First-principles data

r2SCAN run on LiPVO4F [P-1], Mo substituting for V (site 1 of 2), 16.7% Mo finished: total spin magnetic moment of the cell = 13 μB
BEEF-vdW run on ZrS3 [P21/m], Y substituting for Zr, 1 in 8 finished: total spin magnetic moment of the cell = 0.988 μB, maximum site-projected spin moment = 0.072 μB
PBEsol run on Ti2Pt2InBi [Fdd2, orthorhombic], gold on the platinum site, 1 of 8 replaced (remark: doubtful) finished: total spin magnetic moment of the cell = 0.256 μB, maximum site-projected spin moment = 0.042 μB
optB88-vdW run on CdInPS [R3m, rhombohedral], gold on the cadmium site, 1 of 7 replaced (remark: doubtful) finished: total spin magnetic moment of the cell = 0.249 μB, maximum site-projected spin moment = 0.045 μB
HSE06+D3(BJ) run on ordered W0.5Mo0.5S1.75Te0.25 [Pm, monoclinic], bismuth on the molybdenum site (next to 5 S and 1 Te), 1 of 4 replaced (remark: doubtful) finished: total spin magnetic moment of the cell = 0.500 μB, maximum site-projected spin moment = 0.089 μB
PBEsol run on wurtz-stannite Ag2CdSiS4, thallium on the cadmium site, 1 of 4 replaced finished: total spin magnetic moment of the cell = 0.926 μB, maximum site-projected spin moment = 0.157 μB
PBEsol+SOC run on LiAgPb2Cl6 [R3, rhombohedral], sulfur on the chlorine site (site 2 of 2), 1 of 18 replaced finished: total spin magnetic moment of the cell = 0.999 μB, maximum site-projected spin moment = 0.258 μB, maximum magnitude of the site-projected orbital moment = 0.043 μB
r2SCAN+D3(BJ)-ATM run on Li2MgGeTe4 [I-4], I substituting for Te, 1 in 16 finished: total spin magnetic moment of the cell = 1 μB, maximum site-projected spin moment = 0.234 μB
r2SCAN run on ScBi2S4Br [C2/m], neutral S-on-Bi antisite, 48-atom cell finished: total spin magnetic moment of the cell = 1 μB, maximum site-projected spin moment = 0.226 μB
PBEsol run on NiBiF5 [C2/c, monoclinic], lead on the bismuth site, 1 of 4 replaced (remark: not the ground state; doubtful: the moment doesn't fit the electron count, so bands are partly filled on this k-mesh) finished: total spin magnetic moment of the cell = 7.338 μB, maximum site-projected spin moment = 1.661 μB
r2SCAN run on ZnMoO4 [P2/c], As substituting for O (2-fold site), 1 in 16 finished: total spin magnetic moment of the cell = 1 μB
r2SCAN+D3(BJ) run on β-HgS, gold on the mercury site, 1 of 27 replaced (remark: doubtful) finished: total spin magnetic moment of the cell = 0.316 μB, maximum site-projected spin moment = 0.060 μB
PBEsol run on moissanite-6H (SiC), magnesium on the silicon site (site 3 of 3), 1 of 24 replaced (remark: doubtful: the moment doesn't fit the electron count, so bands are partly filled on this k-mesh) finished: total spin magnetic moment of the cell = 0.625 μB, maximum site-projected spin moment = 0.092 μB
PBEsol run on LaScNiS3 [P21/m, monoclinic], neutral vacant nickel site, 24-site supercell (remark: doubtful) finished: total spin magnetic moment of the cell = 0.294 μB, maximum site-projected spin moment = 0.091 μB
r2SCAN run on Sc2CdSnO6 [R3, rhombohedral], neutral vacant scandium site (site 1 of 2), 40-site supercell finished: total spin magnetic moment of the cell = 3 μB, maximum site-projected spin moment = 0.657 μB
r2SCAN run on AlB6N7 [C2, monoclinic], neutral vacant nitrogen site (site 3 of 4), 56-site supercell finished: total spin magnetic moment of the cell = 1 μB, maximum site-projected spin moment = 0.101 μB
r2SCAN run on ScMnF5 [C2/c, monoclinic], antimony on the manganese site, 1 of 4 replaced finished: total spin magnetic moment of the cell = 16 μB, maximum site-projected spin moment = 4.386 μB
mBEEF run on BaAl2O4 [P6322], Fe substituting for Al, 25% Fe finished: total spin magnetic moment of the cell = 5 μB, maximum site-projected spin moment = 4.016 μB
DD-RSH-CAM run on hexagonal Pm2O3, neutral native promethium interstitial, 30-site supercell (remark: doubtful; 4f moments left out) finished: total spin magnetic moment of the cell = 0.500 μB, maximum site-projected spin moment = 0.099 μB
PBEsol+D3(BJ) run on BaCO3 [Ama2], K substituting for Ba, 25% K finished: total spin magnetic moment of the cell = 0.999 μB, maximum site-projected spin moment = 0.086 μB
PBEsol run on A-type Gd2O3, sodium on the gadolinium site, doped with 8.33% sodium finished: total spin magnetic moment of the cell = 75 μB, maximum site-projected spin moment = 6.818 μB
BLYP run on YSc2In3N6 [P4/mmm, tetragonal], neutral vacant yttrium site, 48-site supercell (remark: doubtful) finished: total spin magnetic moment of the cell = 0.486 μB, maximum site-projected spin moment = 0.038 μB
DSH run on Ca3InN3 [P63/m, hexagonal], neutral vacant calcium site, 28-site supercell finished: total spin magnetic moment of the cell = 2 μB
GAM run on MgNiP2O7 [C2, monoclinic], nitrogen on the oxygen site (site 1 of 4), 1 of 21 replaced finished: total spin magnetic moment of the cell = 7 μB, maximum site-projected spin moment = 1.653 μB
HLE17 run on Sr3Al2P4 [C2/c], Ti substituting for Al, 25% Ti finished: total spin magnetic moment of the cell = 1 μB, maximum site-projected spin moment = 0.943 μB
PBEsol+U run on Bi2Si3O9 [P63/m, hexagonal], cobalt on the bismuth site, 1 of 4 replaced finished: total spin magnetic moment of the cell = 4 μB, maximum site-projected spin moment = 3.038 μB
rVV10 run on GeS2O8 [C2/m, monoclinic], neutral lithium interstitial, 33-site supercell finished: total spin magnetic moment of the cell = 1 μB, maximum site-projected spin moment = 0.270 μB
r2SCAN run on Al4TiO8 [C2/m, monoclinic], germanium on the aluminum site (4-fold site), 1 of 12 replaced finished: total spin magnetic moment of the cell = 1 μB, maximum site-projected spin moment = 0.391 μB
r2SCAN+rVV10 run on ordered InP0.5Sb0.5 [Pm, monoclinic], neutral vacant phosphorus site (site 1 of 3), 24-site supercell (remark: doubtful) finished: total spin magnetic moment of the cell = 0.110 μB, maximum site-projected spin moment = 0.010 μB
r2SCAN run on Sr5Bi3 [P63/mcm, hexagonal], europium on the strontium site (14-fold site), 1 of 20 replaced (remark: doubtful) finished: total spin magnetic moment of the cell = 3.307 μB
SCAN+rVV10 run on LaAgCdP2 [P3m1, trigonal], cobalt on the silver site, 1 of 9 replaced finished: total spin magnetic moment of the cell = 2 μB, maximum site-projected spin moment = 1.852 μB
PBEsol run on SrGd2Al2O7 [I4/mmm, tetragonal], neutral vacant gadolinium site, 48-site supercell finished: total spin magnetic moment of the cell = 46 μB, maximum site-projected spin moment = 6.841 μB